First-principles data

formula & system & theory & remark & surface energy (mean of both faces, relative to the crystal and free HCl at 0 K) [J/m²] & energy relative to the bulk monoclinic (P21/c) phase and free HCl at 0 K [meV per cation] & energy of the crystal that it was cut from relative to the bulk monoclinic (P21/c) phase [meV per cation] \\
\hline
isolated slab with 8 metal-atom layers built from bulk P42/nmc HfO$_2$ in the (100) orientation & Miller indices referred to a 3.6 × 3.6 × 5.2 Å cell, 3 HCl adsorbed per 37 Å² surface cell on each side & r2SCAN+rVV10 & not checked against measurements & -0.30 & 42.4 & 127.8 \\